Formula, Space group, Method, N(E_F) [per eV per atom]
Ti₅Ta₅Si₆, Amm2, DFT-r2SCAN, 0.70